Calculated properties

rev-vdW-DF2 predicts that CH3CHCH2 adsorbed on Pt(111) has a ZPE change on adsorption of 0.05 eV, a net charge of the adsorbed species by Bader analysis of 0.09 e, an adsorption-induced work function change at a coverage of one adsorbate per 1.29 nm² of -0.59 eV and a highest harmonic wavenumber of the adsorbate of 3024 cm⁻¹.

rev-vdW-DF2 predicts that O₂* on Al-terminated Ni₂Al₃(101̄1) (remark: some starts fell apart, so it may be short-lived) has a ZPE change on adsorption of 0.03 eV, a net charge of the adsorbed species by Bader analysis of -1.78 e, an adsorption-induced work function change at a coverage of one adsorbate per 1.21 nm² of 0.41 eV and a highest harmonic wavenumber of the adsorbate of 555 cm⁻¹.